Simulation summary

Crystal; Space group; Case; Functional; Remark; Result
InCu10La; Pmmm; neutral V_Cu (site 5 of 5), supercell of 24 atoms; r²SCAN; -; electronic density of states near the Fermi level (within about 0.4 eV) 0.397 states/eV per atom
AlMn4Ge; Pmc2_1; Sn_Al, site fraction 1/4; GGA-PBEsol; doubtful: it relaxed to a cell whose proportions differ from the given one's by over 8%; "electronic density of states near the Fermi level (within about 0.4 eV) 0.892 states/eV per atom; spin polarization near E_F 11.59 %; total spin moment per cell 29.85 μ_B; largest local spin magnetic moment μ_spin 2.104 μ_B"
Sc4PS2; Cmcm; -; vdW-DF2; -; electronic density of states near the Fermi level (within about 0.4 eV) 0.645 states/eV per atom
SnPt2Si2; P6_3/mmc; As_Sn, site fraction 1/8; GGA-PBEsol; -; electronic density of states near the Fermi level (within about 0.4 eV) 0.327 states/eV per atom